Formula & Space group & Theory & Bulk modulus B [GPa] \\
\hline
tetragonal Ti$_{5}$IrGa$_{2}$ & No. 139 & MACE-MPA-0 (machine-learned potential) & 130 \\
cubic TiMoCoAl & No. 216 & GGA-PBEsol & 166 \\
Ga4Al2In2Te3SeS4 & Cm & PET-OMat-S+D3(BJ) (machine-learned potential) & 29 \\
trigonal Sc$_{2}$CF$_{2}$ & No. 164 & vdW-DF3-opt1 & 79 \\
SrCaRuH6 & F-43m & GGA-PBEsol & 56 \\
InGaS2 & C2/c & PET-OMAD-S (machine-learned potential) & 23 \\
cubic Cr$_{2}$Pt$_{6}$B & No. 225 & GGA-PBEsol & 239 \\
Mg4In5Ga & P4/mmm & PET-OMat-S (machine-learned potential) & 38 \\
monoclinic Cd$_{3}$Zn$_{2}$Se$_{5}$ & No. 8 & HSE & 54 \\
trigonal Hf$_{2}$C & No. 164 & PET-OMat-S (machine-learned potential) & 144 \\
tetragonal Fe$_{2}$PdNi & No. 139 & EAM (force field) & 148 \\
Nb4WSi3 & I4/mcm & GGA-PBEsol & 222 \\